Within r2SCAN, a neutral Co-on-Mn antisite in MnRhCoZn (F-43m) (32-atom cell) is found to have an avg. 1NN radial relaxation around the defect (+ outward, − inward) of -0.079 Å and a maximum atomic displacement in the host lattice of 0.091 Å. Neutral antisite cobalt on the aluminum sublattice (CoAl) in tetragonal AlCo<sub>2</sub>Mn (No. 123) (32-atom simulation cell) was studied in r2SCAN, where its avg. 1NN radial relaxation around the defect (+ outward, − inward) equals -0.044 Å and its maximum atomic displacement in the host lattice equals 0.044 Å. Within PBEsol, a neutral manganese monovacancy (VMn) in tetragonal Co<sub>7</sub>Mn (No. 123) (32-atom simulation cell) (remark: doubtful) is found to have an avg. 1NN radial relaxation around the defect (+ outward, − inward) of -0.026 Å and a maximum atomic displacement in the host lattice of 0.028 Å. A neutral iron monovacancy (VFe) in monoclinic FeCaSbO<sub>5</sub> (No. 15) (32-atom simulation cell) was studied in r2SCAN, where its avg. 1NN radial relaxation around the defect (+ outward, − inward) equals 0.078 Å and its maximum atomic displacement in the host lattice equals 0.930 Å. A neutral Sn vacancy (site 1 of 3) in Sn4Ge4SSe7 (Pm) (32-atom cell) was studied in r²SCAN+rVV10, where its avg. 1NN radial relaxation around the defect (+ outward, − inward) equals 0.072 Å and its maximum atomic displacement in the host lattice equals 0.515 Å. Within r2SCAN, neutral antisite gallium on the aluminum sublattice (GaAl) (next to 4 N) in triclinic Al<sub>2</sub>Ga<sub>6</sub>N<sub>5</sub>As<sub>3</sub> (No. 1) (32-atom simulation cell) is found to have an avg. 1NN radial relaxation around the defect (+ outward, − inward) of 0.057 Å and a maximum atomic displacement in the host lattice of 0.061 Å. A neutral Rh vacancy (next to 8 Rh and 4 V) in VRh6Ga (P4/mmm) (32-atom cell) was studied in r2SCAN, where its avg. 1NN radial relaxation around the defect (+ outward, − inward) equals -0.051 Å and its maximum atomic displacement in the host lattice equals 0.076 Å. Within r2SCAN, neutral antisite scandium on the rhodium sublattice (ScRh) in cubic InCoRhSc (No. 216) (32-atom simulation cell) is found to have an avg. 1NN radial relaxation around the defect (+ outward, − inward) of 0.103 Å and a maximum atomic displacement in the host lattice of 0.125 Å. Neutral antisite palladium on the nickel sublattice (PdNi) in monoclinic NiPd<sub>3</sub>Ge<sub>4</sub> (No. 6) (32-atom simulation cell) was studied in r2SCAN, where its avg. 1NN radial relaxation around the defect (+ outward, − inward) equals 0.082 Å and its maximum atomic displacement in the host lattice equals 0.097 Å. A neutral germanium monovacancy (VGe) (site 4 of 6) in monoclinic Ge<sub>11</sub>Si (No. 5) (48-atom simulation cell) was studied in r2SCAN, where its avg. 1NN radial relaxation around the defect (+ outward, − inward) equals -0.389 Å and its maximum atomic displacement in the host lattice equals 0.426 Å. Within r²SCAN+D3(BJ), a neutral indium monovacancy (VIn) (site 4 of 8) in monoclinic In<sub>8</sub>Te<sub>2</sub>Se<sub>3</sub>S<sub>3</sub> (No. 6) (32-atom simulation cell) is found to have an avg. 1NN radial relaxation around the defect (+ outward, − inward) of -0.344 Å and a maximum atomic displacement in the host lattice of 1.733 Å. Neutral antisite tellurium on the tin sublattice (TeSn) (site 2 of 2) in monoclinic PtSnS<sub>3</sub>Te (No. 8) (24-atom simulation cell) was studied in r²SCAN+D3(BJ), where its avg. 1NN radial relaxation around the defect (+ outward, − inward) equals 0.077 Å and its maximum atomic displacement in the host lattice equals 0.078 Å. Within r2SCAN, a neutral aluminum monovacancy (VAl) (next to 3 P and 1 Sb) in rhombohedral ordered AlP<sub>0.5</sub>Sb<sub>0.5</sub> (No. 160) (72-atom simulation cell) is found to have an avg. 1NN radial relaxation around the defect (+ outward, − inward) of -0.520 Å and a maximum atomic displacement in the host lattice of 2.251 Å. Within r2SCAN, neutral antisite nickel on the rhodium sublattice (NiRh) in triclinic Ni<sub>5</sub>Rh<sub>4</sub>Fe<sub>4</sub> (No. 2) (26-atom simulation cell) is found to have an avg. 1NN radial relaxation around the defect (+ outward, − inward) of -0.030 Å and a maximum atomic displacement in the host lattice of 0.048 Å. Within r2SCAN, a neutral In vacancy in HfZr6In (P4/mmm) (32-atom cell) is found to have an avg. 1NN radial relaxation around the defect (+ outward, − inward) of 0.008 Å and a maximum atomic displacement in the host lattice of 0.029 Å. Neutral antisite tantalum on the hafnium sublattice (TaHf) in triclinic NbTa<sub>3</sub>Hf<sub>2</sub>C<sub>6</sub> (No. 2) (24-atom simulation cell) was studied in r2SCAN, where its avg. 1NN radial relaxation around the defect (+ outward, − inward) equals -0.032 Å and its maximum atomic displacement in the host lattice equals 0.035 Å.